Calculated properties

Task: estimate the r2SCAN meta-GGA result for the fluorine interstitial in titanium carbide in Fm-3m, No. 225 (most stable configuration, F on the site of a displaced C atom, 6 Ti and 1 C neighboring F, host C left off lattice positions).
Answer: shortest F-Ti distance 2.18 Å, shortest F-C distance 2.46 Å and distance of F from the nearest ideal C site (a vacated one) 0.24 Å